Computed values

## a-Al0.5Hf0.5O1.27N0.32 on Si
r2SCAN results
remark: a learned potential made the glass; this method failed its lab check
mass density of the insulator: 6.585 g/cm3
insulator ε∞: 3.885

## a-LuO1.29N0.14 on GaN
r2SCAN results
remark: a learned potential made the glass
mass density of the insulator: 9.462 g/cm3
insulator ε∞: 3.978

## amorphous Ga0.6Zr0.4O1.7 on Si3Ge
r2SCAN results
remark: a learned potential made the glass; this method failed its lab check
mass density of the insulator: 5.076 g/cm3
insulator ε∞: 3.842

## a-B0.6Hf0.4O1.7 on 4H-SiC
r2SCAN results
remark: a learned potential made the glass
mass density of the insulator: 4.866 g/cm3
insulator ε∞: 2.815